compound & space group & theory & largest spin moment on one atom [μB] \\
\hline
KMoTl2F6 & Fm-3m & LDA & 2.389 \\